Simulation summary

With r2SCAN, we obtain for HfNbCN in P6̄m2, hexagonal a formation enthalpy of -1.1 eV per atom.
Calculations on 6H-SiC in P63mc with BLYP (remark: doubtful: it includes the strain energy of another functional's geometry) yield a formation enthalpy of -0.3 eV per atom. Experimentally, it has a formation enthalpy of -63.5 kJ/mol (6H).